{"formula": "zinc germanium nitride", "sg": "R3m, rhombohedral", "case": "ε_[0001] = -1%, uniaxial", "xc": "GGA-PBEsol", "mean ε_trans [%]": 0.215}
{"formula": "LiCuIBr", "sg": "R3m, rhombohedral", "xc": "PBE0", "calculated minimum vertical band gap [eV]": 3.601}
{"formula": "Cu2InGaO4", "sg": "P-3m1", "xc": "PBE0", "calculated energy band gap [eV]": 2.67}
{"formula": "HfCrC2", "sg": "P4/mmm, tetragonal", "xc": "GGA-PBEsol", "remark": "not the ground state", "net magnetic moment μ [μ_B/atom]": 0.38}